{"formula": "monoclinic WTiPbO6", "sg": "P2_1/c", "xc": "DFT (r2SCAN)", "K0 [GPa]": 116}
{"formula": "rhombohedral Sn2Mg7Sb2", "sg": "R-3m", "xc": "r2SCAN+rVV10", "K0 [GPa]": 47}
{"formula": "rhombohedral GeSiP2", "sg": "R3m", "xc": "DFT (r2SCAN)", "K0 [GPa]": 31}
{"formula": "tetragonal ZrHfScN3", "sg": "I4mm", "xc": "DFT (r2SCAN)", "K0 [GPa]": 254}
{"formula": "tetragonal MoO5S", "sg": "P4/n", "xc": "r2SCAN+D4", "K0 [GPa]": 98}
{"formula": "triclinic Mo2V2LiNaO12", "sg": "P1", "xc": "r2SCAN+rVV10", "K0 [GPa]": 79}
{"formula": "monoclinic Ga3InN4", "sg": "Cm", "xc": "DFT (r2SCAN)", "K0 [GPa]": 177}
{"formula": "ThHf3Zr4TeS23", "sg": "Pm", "xc": "r2SCAN+rVV10", "K0 [GPa]": 40}
{"formula": "Ag2BeGeS4", "sg": "I-4", "xc": "DFT (r2SCAN)", "K0 [GPa]": 71}
{"formula": "Li3BO", "sg": "R-3m", "xc": "DFT (r2SCAN)", "K0 [GPa]": 44}
{"formula": "Ba2HgTeO6", "sg": "Fm-3m", "xc": "DFT (r2SCAN)", "K0 [GPa]": 121}
{"formula": "rhombohedral ZrCaN2", "sg": "R-3m", "xc": "DFT (r2SCAN)", "K0 [GPa]": 175}
{"formula": "monoclinic NbDy2NaO6", "sg": "P2_1/c", "xc": "r2SCAN+rVV10", "K0 [GPa]": 118}
{"formula": "tetragonal Mn10LiAs4Te4", "sg": "P-42m", "xc": "DFT (r2SCAN)", "K0 [GPa]": 20}
{"formula": "orthorhombic Cu2O", "sg": "Cmce", "experiment": "Cu2O (Pn-3m): bulk modulus = 105 GPa", "xc": "r2SCAN+U", "K0 [GPa]": 93}
{"formula": "orthorhombic MoInO4", "sg": "Cmmm", "xc": "r2SCAN+U", "K0 [GPa]": 209}
{"formula": "cubic BiAs", "sg": "Fm-3m", "xc": "r2SCAN+rVV10", "K0 [GPa]": 72}
{"formula": "trigonal Pb2Tl", "sg": "P-3m1", "xc": "DFT (r2SCAN)", "K0 [GPa]": 37}
{"formula": "Sr2IrAl", "sg": "R3m", "xc": "r2SCAN+rVV10", "K0 [GPa]": 31}
{"formula": "rhombohedral CsRuC3N3", "sg": "R3m", "xc": "r2SCAN+rVV10", "K0 [GPa]": 87}
{"formula": "monoclinic Al2Cd2RbCsTe6", "sg": "C2/c", "xc": "DFT (r2SCAN)", "K0 [GPa]": 22}
{"formula": "cubic CdHgCs2F6", "sg": "Fm-3m", "xc": "DFT (PBEsol)", "K0 [GPa]": 60}
{"formula": "cubic RaTe", "sg": "Fm-3m", "xc": "DFT (r2SCAN)", "K0 [GPa]": 29}
{"formula": "trigonal ZrBeTe", "sg": "P-3m1", "xc": "DFT (r2SCAN)", "K0 [GPa]": 43}
{"formula": "monoclinic NbCr2Y4SbO14", "sg": "C2", "xc": "r2SCAN+U", "K0 [GPa]": 186}
{"formula": "monoclinic Be4Sr3Si4B4O21", "sg": "P2_1", "xc": "DFT (r2SCAN)", "K0 [GPa]": 105}
{"formula": "monoclinic CoFeP2", "sg": "P2_1/c", "xc": "DFT (r2SCAN)", "K0 [GPa]": 216}
{"formula": "monoclinic Al2O3", "sg": "Cm", "experiment": "Al2O3 (phase not stated): bulk modulus = 263 GPa", "xc": "DFT (r2SCAN)", "K0 [GPa]": 151}
{"formula": "tetragonal SnAl2GaIr8Sc4", "sg": "P4/mmm", "xc": "DFT (PBEsol)", "K0 [GPa]": 210}
{"formula": "B2 HgCa", "xc": "r2SCAN+rVV10", "K0 [GPa]": 45}
{"formula": "Pd2Au3", "sg": "Cmcm", "xc": "DFT (r2SCAN)", "K0 [GPa]": 167}
{"formula": "GaO", "sg": "Pnnm", "xc": "DFT (r2SCAN)", "K0 [GPa]": 26}